At the GGA-PBEsol level, a tetragonal intermetallic Co₂PtNi(100) slab in I4/mmm, no. 139 (7.2 Å film) shows a calculated VBM–CBM gap of 0.00 eV.

According to HSE06 hybrid DFT, the (010) surface of Bi2S2Se in Immm (5.5 Å film) has a calculated VBM–CBM gap of 1.94 eV.

According to DFT-LDA, an orthorhombic scandium phosphide Sc₃P(010) slab in Pnma, no. 62 (8.3 Å film) has a calculated VBM–CBM gap of 0.00 eV.

According to TASK, TiPt2Ga in P63/mmc has a calculated VBM–CBM gap of 0.00 eV.

According to HSE06 hybrid DFT, the (110) surface of LaYPt2 in Amm2 (10.2 Å film) has a calculated VBM–CBM gap of 0.00 eV.

At the HSE03+SOC level, monoclinic Cu₂B₂S₂TeSe in C2, no. 5 shows a calculated VBM–CBM gap of 1.92 eV.

At the HSE06 hybrid DFT level, a trigonal intermetallic Ru₂Co₃Ni(112̄0) slab in P3m1, no. 156 (6.5 Å film) shows a calculated VBM–CBM gap of 0.00 eV.

At the HISS level, wurtsalt ZnZrN2 in P3m1 shows a calculated VBM–CBM gap of 3.82 eV.

According to HSEsol, a sheet of SrO4Cl2 in Ccce (2 layers) has a calculated VBM–CBM gap of 4.50 eV.

At the r2SCAN+SOC level, a hexagonal cesium zinc arsenide CsZnAs(112̄0) slab in P6̄m2, no. 187 (8.4 Å film) shows a calculated VBM–CBM gap of 1.55 eV.

At the r2SCAN meta-GGA level, an orthorhombic indium cadmium bromide InCdBr₃(001) slab in Pnma, no. 62 (15.1 Å film) shows a calculated VBM–CBM gap of 2.50 eV.

At the r2SCAN meta-GGA level, triclinic yttrium hafnium zirconium oxide Y₄Hf₂ZrO₁₂ in P1, no. 1 shows a calculated VBM–CBM gap of 4.98 eV.

At the optB88-vdW level, a monoclinic intermetallic Sr₃Cu₂Ga₇(100) slab in C2/m, no. 12 (4.6 Å film) shows a calculated VBM–CBM gap of 0.00 eV.

According to HSE03, rhombohedral vanadium tin oxide VSnO₂ in R3̄m, no. 166 has a calculated VBM–CBM gap of 0.00 eV.

According to r2SCAN meta-GGA, tetragonal intermetallic Co₈Pt in I4/mmm, no. 139 has a calculated VBM–CBM gap of 0.00 eV.

According to DFT-LDA, a two-dimensional (2D) nanosheet of monoclinic Sn₂GeS₂Se₄ in C2/m, no. 12 (1 layer) has a calculated VBM–CBM gap of 0.39 eV.